## copper (Fm3̄m, no. 225), decohesion at a (100) layer of phosphorus atoms substituting for copper, 3.92 P per nm² or 1 per 4 primitive cells of the plane, neutral cell, cut between atomic planes 1.79 Å apart
r2SCAN+rVV10 on r2SCAN geometries results
remark: not checked against measurements
relaxed work of separation (both faces together): 3.51 J/m²

## Pt3Ti (Pm-3m), cleavage on the (100) plane, L12 structure, cut between atomic planes 1.96 Å apart, with Pt and Ti outermost on one side and Pt on the other
r2SCAN+rVV10 on r2SCAN geometries results
remark: not checked against measurements
relaxed work of separation (both faces together, in the 1×1 cell): 5.38 J/m²
rigid work of separation (both faces together, unrelaxed): 5.67 J/m²
peak traction (in rigid separation, estimated at r2SCAN's peak opening): 36.9 GPa

## BeCu (Pm3̄m, no. 221), mode I cleavage on (111), with a stepped cut in a cell of 3.78 × 6.54 Å
r2SCAN meta-GGA results
remark: not checked against measurements
relaxed work of separation (both faces together, for the lowest structure found in r2SCAN): 4.49 J/m²

## iridium (Fm3̄m, no. 225), decohesion at a (111) layer of magnesium atoms substituting for iridium, 3.91 Mg per nm² or 1 per 4 primitive cells of the plane, neutral cell, cut between atomic planes 2.22 Å apart
r2SCAN meta-GGA results
remark: not checked against measurements
relaxed work of separation (both faces together): 4.87 J/m²

## Re (P63/mmc), cleavage on the (0001) plane, cut between atomic planes 2.23 Å apart
r2SCAN+rVV10 on r2SCAN geometries results
remark: not checked against measurements; in r2SCAN the structure is unstable, or nearly so, even before it's strained; may depend on the slab's thickness
relaxed work of separation (both faces together, in the 1×1 cell): 6.42 J/m²

## lithium tantalate (R3c, no. 161), mode I cleavage on (011̄2), LiNbO3-type structure, cut between atomic planes 1.03 Å apart, with Li outermost on one side and O on the other
PBEsol on rescaled r2SCAN geometries results
remark: not checked against measurements; may depend on the slab's thickness
relaxed work of separation (both faces together, in the 1×1 cell): 2.08 J/m²
rigid work of separation (both faces together, unrelaxed): 3.41 J/m²

## cobalt aluminide (Pm3̄m, no. 221), mode I cleavage on (111), cut between atomic planes 0.81 Å apart, with Al outermost on one side and Co on the other
r2SCAN meta-GGA results
remark: not checked against measurements
relaxed work of separation (both faces together, in the 1×1 cell): 6.12 J/m²